| compound | system | theory | remark | result |
|---|---|---|---|---|
| gaseous GeMe2(tBu) | name: (tert-butyl)dimethylgermanium | CCSD(T)//ωB97X-D3(BJ) | not checked against measurements | vertical IP 7.10 eV; ionization energy (adiabatic) 6.19 eV; vertical electron affinity 0.70 eV; adiabatic electron affinity 1.37 eV; anion vertical electron detachment energy (VEDE) 1.87 eV |
| gaseous Y(NH2)(OEt)2 | name: amidodiethoxoyttrium | B2GP-PLYP-D3(BJ)//ωB97X-D3(BJ) | not checked against measurements | vertical IP 8.65 eV; ionization energy (adiabatic) 7.90 eV; vertical electron affinity 0.15 eV; adiabatic electron affinity 0.38 eV; anion vertical electron detachment energy (VEDE) 0.57 eV |
| gaseous IrCp(CO)(thf) | name: carbonyl(cyclopentadienyl)(tetrahydrofuran)iridium | ωB97M-V//ωB97X-D3(BJ) | not checked against measurements | vertical IP 6.11 eV; ionization energy (adiabatic) 5.82 eV; adiabatic electron affinity (optimised anion fragmented but still loosely held together) 0.78 eV; E(neutral) − E(anion) at the optimised anion geometry (weakly bound fragments) 2.03 eV |
| gaseous Zr(NMe2)2 | name: bis(dimethylamido)zirconium | CCSD(T)//ωB97X-D3(BJ) | not checked against measurements; a ground state's spin is unsure | vertical IP 5.65 eV; ionization energy (adiabatic) 5.48 eV; vertical electron affinity 0.33 eV; adiabatic electron affinity 0.45 eV |
| gaseous Ti(MeCp)H3 | name: trihydrido(methylcyclopentadienyl)titanium | B2GP-PLYP-D3(BJ)//ωB97X-D3(BJ) | not checked against measurements | vertical IP 9.43 eV; adiabatic ionization energy (rearranged cation) 7.85 eV; vertical electron affinity 0.47 eV; adiabatic electron affinity 0.92 eV; anion vertical electron detachment energy (VEDE) 1.19 eV |
| gaseous SiPhCl2 | name: dichloro(phenyl)silicon | CCSD(T)//ωB97X-D3(BJ) | not checked against measurements | vertical IP 7.94 eV; ionization energy (adiabatic) 6.81 eV; vertical electron affinity 1.55 eV; adiabatic electron affinity 2.40 eV; anion vertical electron detachment energy (VEDE) 3.25 eV |
| gaseous Y(tBu)Cl2 | name: (tert-butyl)dichloroyttrium | CCSD(T)//ωB97X-D3(BJ) | not checked against measurements | vertical IP 8.09 eV; ionization energy (adiabatic) 7.37 eV; vertical electron affinity 0.72 eV; adiabatic electron affinity 1.17 eV; anion vertical electron detachment energy (VEDE) 1.32 eV |
| gaseous MnBr2 | name: manganese dibromide | r²SCAN-D4//ωB97X-D3(BJ) | not checked against measurements; this method's vertical and adiabatic electronic energies are in an impossible order, so at least one is poor | vertical IP 9.71 eV; ionization energy (adiabatic) 10.06 eV |
| gaseous RhCp(NH3) | name: ammine(cyclopentadienyl)rhodium | CCSD(T)//ωB97X-D3(BJ) | not checked against measurements | vertical IP 5.90 eV; ionization energy (adiabatic) 5.67 eV |